DFT results

r²SCAN gives SmCuP2 (space group I4/mmm) a nearest neighbours (Cu–P) of 2.38 Å, a nearest neighbours (P–P) of 2.66 Å and a nearest neighbours (Sm–P) of 2.92 Å.
r2SCAN+rVV10 gives LaC (space group C2/m) a nearest neighbours (C–C) of 1.35 Å and a nearest neighbours (La–C) of 2.46 Å.
r²SCAN gives SrMo₆S₈ (space group R-3) a nearest neighbours (Mo–S) of 2.39 Å and a nearest neighbours (Sr–S) of 2.87 Å.
r2SCAN+rVV10 gives Sn₂(SO₄)₃ (space group P-1) a nearest neighbours (S–O) of 1.43 Å and a nearest neighbours (Sn–O) of 2.02 Å.
r2SCAN+rVV10 gives CuNiTe (space group C2/m) a nearest neighbours (Cu–Cu) of 2.41 Å, a nearest neighbours (Cu–Ni) of 2.46 Å and a nearest neighbours (Ni–Te) of 2.51 Å.
r²SCAN gives cubic titanium(IV) pyrophosphate (space group Pa-3) a nearest neighbours (P–O) of 1.51 Å and a nearest neighbours (Ti–O) of 1.93 Å.
r²SCAN predicts that RbCuNpS₃ (space group Cmcm) has a nearest neighbours (Cu–S) of 2.29 Å, a nearest neighbours (Np–S) of 2.70 Å and a nearest neighbours (Rb–S) of 3.36 Å.
r²SCAN predicts that GdAlO₃ (gadolinium aluminate) (space group R-3c) has a nearest neighbours (Al–O) of 1.89 Å and a nearest neighbours (Gd–O) of 2.30 Å.
r²SCAN predicts that BaMo₄O₈(PO₄)₂ (space group I-42m) has a nearest neighbours (P–O) of 1.54 Å, a nearest neighbours (Mo–O) of 1.69 Å and a nearest neighbours (Ba–O) of 2.90 Å.
r²SCAN predicts that spinel zinc thiochromite (space group Fd-3m) has a nearest neighbours (Zn–S) of 2.33 Å and a nearest neighbours (Cr–S) of 2.41 Å.
r²SCAN gives LaTi₂O₅ (space group Pmmn) a nearest neighbours (Ti–O) of 1.76 Å and a nearest neighbours (La–O) of 2.46 Å.
r²SCAN gives Y₂B₃C₂ (space group Cmmm) a nearest neighbours (B–C) of 1.43 Å and a nearest neighbours (Y–C) of 2.53 Å.